[r2SCAN-L] Sc2SeTe [P4/mmm, no. 123]: electronic density of states near the Fermi level (within about 0.2 eV) = 0.750 states/eV per atom, average vF = 5.172 10⁵ m/s
[revTPSS] NV2Zr [Cmmm, no. 65], under 10 GPa: electronic density of states near the Fermi level (within about 0.2 eV) = 0.916 states/eV per atom, average vF = 2.253 10⁵ m/s
[MS0] GeMn2Ru4Si [P4/mmm, no. 123], at the lattice parameters of Mn2Co4SiGe: electronic density of states near the Fermi level (within about 0.2 eV) = 0.453 states/eV per atom, electron spin polarization in an energy window around EF = 98.46 %, maximum site-projected spin moment = 2.960 μ_B
[DFT (PBEsol)] Ni5Ti [Cmmm, no. 65]: electronic density of states near the Fermi level (within about 0.2 eV) = 1.048 states/eV per atom, Voigt–Reuss–Hill shear modulus = 94.55 GPa, VRH-averaged elastic modulus E = 248.1 GPa, Poisson's ratio from the Hill-averaged bulk and shear moduli = 0.312, longitudinal wave speed cL in a polycrystal = 6.340 km/s, transverse wave speed cT in a polycrystalline solid = 3.313 km/s
[DFT (PBEsol)] In3Sr [Pm-3m, no. 221] (remark: doubtful): electronic density of states near the Fermi level (within about 0.2 eV) = 0.521 states/eV per atom, average vF = 7.917 10⁵ m/s
[MS1] Ga2LaYZn2 [P-3m1, no. 164], at the lattice parameters of SrYZn2Ga2: electronic density of states near the Fermi level (within about 0.2 eV) = 0.475 states/eV per atom
[DFT-LDA] CrHfN2W2 [P4mm, no. 99]: electronic density of states near the Fermi level (within about 0.2 eV) = 0.355 states/eV per atom
[r2SCAN meta-GGA] Pd8TeS [P-4], +1.5% shear strain between [110] and [001]: electronic density of states near the Fermi level (within about 0.2 eV) = 0.459 states/eV per atom, strain energy per atom = 0.448 meV/atom, shear stress component = 0.592 GPa
[optB86b-vdW] UPdGe [P-62m]: electronic density of states near the Fermi level (within about 0.2 eV) = 1.922 states/eV per atom, electron spin polarization in an energy window around EF = 72.70 %, maximum site-projected spin moment = 2.221 μ_B
[HSE12s] AlB2-type B2Ta [P6/mmm, no. 191], +3.6% shear deformation between [0001] and [11-20]: electronic density of states near the Fermi level (within about 0.2 eV) = 0.281 states/eV per atom, average vF = 10.09 10⁵ m/s
[HISS] Ag3Cu5 [Cm, no. 8], at the lattice parameters of Ag3Al5: electronic density of states near the Fermi level (within about 0.2 eV) = 0.234 states/eV per atom
[DFT (PBEsol)] CaCuAsF [P4/nmm]: electronic density of states near the Fermi level (within about 0.2 eV) = 0.380 states/eV per atom
[vdW-DF3-opt1] In7Te [Fm-3m, no. 225] (remark: doubtful: the k-mesh, or the interpolation on it, may be too coarse): electronic density of states near the Fermi level (within about 0.2 eV) = 0.377 states/eV per atom
[DFT (PBEsol)] LuPo [Fm-3m, no. 225]: electronic density of states near the Fermi level (within about 0.2 eV) = 0.676 states/eV per atom, average vF = 6.878 10⁵ m/s
[r2SCAN+rVV10] Ir2Ti3Zr3 [R32, no. 155]: electronic density of states near the Fermi level (within about 0.2 eV) = 1.162 states/eV per atom
[DFT (PBEsol)] Hf4Se3Te5, nanosheet: electronic density of states near the Fermi level (within about 0.2 eV) = 0.263 states/eV per atom
[optB88-vdW] C54 Ge2Ti [Fddd, no. 70], ε_[010] = +3%, uniaxial: electronic density of states near the Fermi level (within about 0.2 eV) = 0.386 states/eV per atom
[HSEsol] Sc2TaCo [Imm2], +2% biaxial strain in the (010) plane: electronic density of states near the Fermi level (within about 0.2 eV) = 0.453 states/eV per atom, average vF = 4.617 10⁵ m/s, strain energy per atom = 11.77 meV/atom, average in-plane stress (tensile positive) = 5.111 GPa
[DFT (PBEsol)] Y4InGaN2 [P-6m2]: electronic density of states near the Fermi level (within about 0.2 eV) = 0.597 states/eV per atom, Voigt–Reuss–Hill shear modulus = 54.06 GPa, VRH-averaged elastic modulus E = 135.8 GPa, elastic stiffness coefficient c11 = 166.0 GPa, elastic stiffness coefficient c12 = 56.76 GPa, elastic stiffness coefficient c13 = 55.50 GPa
[r2SCAN meta-GGA] Co2Hf2Zn [Immm, no. 71]: electronic density of states near the Fermi level (within about 0.2 eV) = 0.795 states/eV per atom
[AM05] AsBaPb [P21/m, no. 11], at the lattice parameters of BaSbAs (remark: doubtful): electronic density of states near the Fermi level (within about 0.2 eV) = 0.618 states/eV per atom
[DFT (PBEsol)] HfMo2Si4Ti [Pmm2, no. 25], under 1.5 GPa: electronic density of states near the Fermi level (within about 0.2 eV) = 0.427 states/eV per atom
[r2SCAN+rVV10] Sc3Se2Te2 [C2/m, no. 12]: electronic density of states near the Fermi level (within about 0.2 eV) = 0.329 states/eV per atom
[WC] C15 Ni2Pu (remark: doubtful: the average over energy may be far from the value at the Fermi level itself, and can even change the other way): electronic density of states near the Fermi level (within about 0.2 eV) = 2.279 states/eV per atom
[DFT (PBEsol)] Fe3Mn2Ni2 [I4mm, no. 107] (remark: doubtful): electronic density of states near the Fermi level (within about 0.2 eV) = 1.132 states/eV per atom, electron spin polarization in an energy window around EF = -20.57 %, maximum site-projected spin moment = 2.283 μ_B
[vdW-DF2] CdTe [P63/mmc, no. 194], under 4 GPa (remark: doubtful): electronic density of states near the Fermi level (within about 0.2 eV) = 0.452 states/eV per atom
[DFT (PBEsol)] Au2CoSn [Fm-3m] (remark: not the ground state; doubtful): electronic density of states near the Fermi level (within about 0.2 eV) = 1.149 states/eV per atom
[r2SCAN+rVV10] BiSTl [C2/m, no. 12]: electronic density of states near the Fermi level (within about 0.2 eV) = 0.350 states/eV per atom
[LDA (VWN)] BaCaBi [P4/nmm], on the lattice of BaCaSb: electronic density of states near the Fermi level (within about 0.2 eV) = 1.661 states/eV per atom
[r2SCAN+D3(BJ)] PdS6Ta2 [C2/m, no. 12], (001) plane strained biaxially by -1.5%: electronic density of states near the Fermi level (within about 0.2 eV) = 0.115 states/eV per atom, strain energy per atom = 3.674 meV/atom, average in-plane stress (tensile positive) = -2.011 GPa
[DFT (PBEsol)] As3GaIn4Sb2 [Imm2, no. 44]: electronic density of states near the Fermi level (within about 0.2 eV) = 0.540 states/eV per atom
[r2SCAN meta-GGA] CSSc2 [R-3m, no. 166]: electronic density of states near the Fermi level (within about 0.2 eV) = 0.030 states/eV per atom